Zn2GeSeS3 (Cm) | PBEsol | bulk modulus 43 GPa
TaTiCN (Pmm2) | PET-OMat-S (machine-learned potential) | bulk modulus 244 GPa
InSc2Se (R-3m) | PET-MAD-S 1.6 (machine-learned potential) | bulk modulus 73 GPa
Hg2Ag2LaMg (P-3m1) | PBEsol | bulk modulus 70 GPa
AuAgNa2F4 (Pm) | r2SCAN | bulk modulus 61 GPa
B2 ruthenium aluminide | PBEsol | bulk modulus 221 GPa; vs measured: bulk modulus 208 GPa
In2BaP2 (R-3m) | PET-OMat-S+D3(BJ) (machine-learned potential) | bulk modulus 52 GPa
ordered BaSrTiTe3.5Se0.5 (P1) | PBEsol | bulk modulus 27 GPa
AuCa2As (R3m) | MACE-MPA-0 (machine-learned potential) | bulk modulus 35 GPa
MgCs2GeCl6 (Fm-3m) | PBEsol | bulk modulus 33 GPa
Mo5WH6 (P-62m) | HSE06 | bulk modulus 297 GPa
CdHg2S2Se (Cmc21) | GAM | bulk modulus 40 GPa
SnPb2S2Se (I4/mmm) | PET-MAD-S 1.6 (machine-learned potential) | bulk modulus 54 GPa
CaRb2Br2I2 (I4/mmm) | rev-vdW-DF2 | bulk modulus 16 GPa
Pb4CaS5 (I4/m) | PET-OMat-S (machine-learned potential) | bulk modulus 53 GPa
Ga5Rh4Ru (P4/mmm) | PBEsol | bulk modulus 215 GPa
Cu3AsSe4 (P-43m) | PET-OMat-S (machine-learned potential) | bulk modulus 64 GPa
VTi2SiC4 (P3m1) | PBEsol | bulk modulus 192 GPa
CuNb5 (Cmmm) | PBEsol | bulk modulus 181 GPa
MgBeSi2As4 (I-4) | r2SCAN | bulk modulus 74 GPa
BeZnSi2P4 (I-4) | r2SCAN | bulk modulus 97 GPa
CdLiKSe2 (P3m1) | PET-MAD-S 1.6 (machine-learned potential) | bulk modulus 31 GPa
Pb4O2F2IBr (Cmm2) | SevenNet-0+D3(BJ) (machine-learned potential) | bulk modulus 32 GPa
Sc2SeS (R3m) | PBEsol | bulk modulus 98 GPa